Simulation summary

With DFT-r2SCAN, we obtain for CaMgRhGe$_{2}$ (I-4m2, tetragonal) a states at the Fermi level per eV per atom of its element (Ca 3d) of 0.46, a states at the Fermi level per eV per atom of its element (Rh 4d) of 1.02, a states at the Fermi level per eV per atom of its element (Ge 4s) of 0.045 and a states at the Fermi level per eV per atom of its element (Ge 4p) of 0.58. With r2SCAN+rVV10, we obtain for Pb$_{2}$HgCrO$_{6}$ (P-1, triclinic) an elastic constant (C11) of 113 GPa, an elastic constant (C12) of 22.5 GPa, an elastic constant (C13) of 35.0 GPa, an elastic constant (C22) of 90.8 GPa, an elastic constant (C23) of 9.7 GPa and an elastic constant (C33) of 55.9 GPa.